DFT results

| formula | symmetry | system | theory | result | expt. |
|---|---|---|---|---|---|
| corundum-type Ga2O3 | - | +2% (0001) biaxial strain | DFT (PBEsol) | a-axis length 5.106 Å; unit-cell edge length c 13.26 Å; crystal density 6.238 g/cm^3; mean nearest-neighbour distance 1.953 Å; minimum first-shell distance around O 1.953 Å; maximum first-shell O–neighbour separation r_max 2.098 Å | unstrained Ga2O3 (α (corundum type), R-3c): density 6.4762 g/cm³ (297 K, X-ray density); unstrained Ga2O3 (α, corundum, R-3c): a = 4.983, c = 13.423 Å |
| ordered ScIn0.5Ga0.5O3 | R3, no. 146 | - | DFT (r2SCAN) | a-axis length 5.301 Å; unit-cell edge length c 14.20 Å; crystal density 5.338 g/cm^3; mean nearest-neighbour distance 2.028 Å | - |
| ZnGeN2 | P-6m2, no. 187 | pressure: 1.5 GPa | PBE+D3(BJ) | a-axis length 3.293 Å; crystal density 5.579 g/cm^3; mean nearest-neighbour distance 1.901 Å; minimum first-shell distance around Ge 1.901 Å; maximum first-shell Ge–neighbour separation r_max 1.901 Å; ΔV/V_0 -2.563 % | - |
| pyrochlore Y2Ge2O7 | - | ε_[111] = +1.2%, uniaxial | DFT (r2SCAN) | a-axis length 9.944 Å; crystal density 5.878 g/cm^3; mean nearest-neighbour distance 1.977 Å; minimum first-shell distance around Ge 1.907 Å; maximum first-shell Ge–neighbour separation r_max 1.932 Å; mean strain normal to the load axis -0.317 % | - |
| Li4CuCoO4 | P2/m, no. 10 | +0.5% (001) biaxial strain | DFT (PBE) | a-axis length 5.310 Å; b 2.826 Å; unit-cell edge length c 6.659 Å; crystal density 3.700 g/cm^3; mean nearest-neighbour distance 1.948 Å; minimum first-shell distance around Co 1.901 Å | - |
| Pb3S2Se | I4/mmm, no. 139 | - | DFT (PBE) | a-axis length 4.301 Å; unit-cell edge length c 18.23 Å; crystal density 7.532 g/cm^3; mean nearest-neighbour distance 2.995 Å | - |
| NbP | I41md, no. 109 | -1.5% (110) biaxial strain | DFT (PBEsol) | a-axis length 3.304 Å; unit-cell edge length c 11.13 Å; crystal density 6.773 g/cm^3; mean nearest-neighbour distance 2.484 Å; minimum first-shell distance around P 2.484 Å; maximum first-shell P–neighbour separation r_max 2.531 Å | unstrained NbP (tetragonal, I41md): density 6.5 g/cm³ (298 K); unstrained NbP (β, NbAs type, I41md): a = 3.334, c = 11.378 Å |
| ordered Na0.4Li0.6F | I4/mmm, no. 139 | -3% (001) biaxial strain | DFT (PBEsol) | a-axis length 3.011 Å; unit-cell edge length c 21.37 Å; crystal density 2.773 g/cm^3; mean nearest-neighbour distance 2.007 Å; minimum first-shell distance around Na 2.130 Å; maximum first-shell Na–neighbour separation r_max 2.428 Å | - |